According to DFT-PBE, ordered Ta0.5Nb0.5P(010) [Imm2, no. 44] (5.0 Å thick) has a workfunction of 4.60 eV.